First-principles data

otherwise H-covered Si(001)-(2×1) with SB steps (nonrebonded), reaction SiCl4(g) → SiCl3* + Cl* (dissociative adsorption) at two neighbouring atoms of a step's edge (bare Si and bare Si), surface supercell of 4.73 nm²
functional: transition-state theory on r²SCAN+rVV10
remark: this method missed its lab check on barriers; a spin crossing wasn't calculated
log10(k/s⁻¹) from the adsorbed state at 800 °C: 7.9
log10(k/s⁻¹) from the adsorbed state at 1000 °C: 8.6

α-cristobalite SiO2(101) with 4.9 single silanols per nm², reaction O-H* + Si2Cl6 → O-Si(SiCl3)Cl2* + HCl (first ligand exchange; SiCl3 = trichlorosilyl), 1.63 nm² cell
functional: transition-state theory on ωB97M-V//r²SCAN+rVV10 with a CCSD(T) cluster correction
remark: r2SCAN+rVV10 missed its lab check on barriers
log10(k/s⁻¹) from the adsorbed state at 300 °C: 4.5
log10(k/s⁻¹) from the adsorbed state at 400 °C: 5.6